DFT results

| compound | space group | case | functional | remark | result | measured |
|---|---|---|---|---|---|---|
| orthorhombic Ge2H6O2S | Cmcm | - | r2SCAN+D3(BJ) | - | calculated lowest direct bandgap 3.518 eV | - |
| rhombohedral tetraphosphorus triselenide | R-3m | - | rev-vdW-DF2 | - | density of states within about 0.4 eV of the Fermi energy 0.128 states/eV per atom | - |
| wurtzite indium arsenide | P6_3mc | - | PBEsol | - | isotropic shear modulus μ (Hill approximation) 25.43 GPa; polycrystalline Young's modulus (Hill) 66.18 GPa; C11 92.07 GPa; C12 41.81 GPa; C13 30.81 GPa; C33 108.8 GPa | InAs (F-43m): Young's modulus 74 GPa; InAs (zincblende, F-43m): shear modulus 31.4 GPa (isotropic polycrystal average) |
| rhombohedral NiIrSi4 | R-3m | ε_[0001] = -0.8%, uniaxial | LAK | - | density of states within about 0.2 eV of the Fermi energy 0.177 states/eV per atom | - |
| tetragonal WCo2Ge2 | I4/mmm | - | LDA | - | V/N 12.9 Å³ per atom | - |
| tetragonal GaCu4Mg3 | I4/mmm | - | HSE06 | - | bulk modulus K 77 GPa | - |
| cubic BiFePb2O6 | Fm-3m | - | LDA | - | density of states within about 0.2 eV of the Fermi energy 0.341 states/eV per atom; spin polarisation in the vicinity of the Fermi level -34.71 %; highest spin magnetic moment among all atomic sites 3.215 Bohr magnetons | - |
| Ni3Sn4 | C2/m | -3.6% uniaxial strain along [100], other dimensions held | r2SCAN | - | total energy per atom referenced to zero strain 15.87 meV/atom; uniaxial stress (tension positive) -8.250 GPa | - |
| Ni2Ru7 | Immm | - | PET-OMat-S (machine-learned potential) | - | E_form 0.12 eV atom⁻¹ | - |
| orthorhombic V4O9 | Pnma | ε_[010] = +1.5%, uniaxial | LDA | - | magnetic moment 0.13 μB per atom | - |
| orthorhombic InMg2NaSe4 | Aem2 | - | PBEsol | doubtful | directionally averaged hole effective mass (harmonic mean) 1.851 m0 | - |
| tetragonal Ga4Mn2Sc | I4/mmm | - | MACE-MPA-0 (machine-learned potential) | - | V/N 15.4 Å³ per atom | - |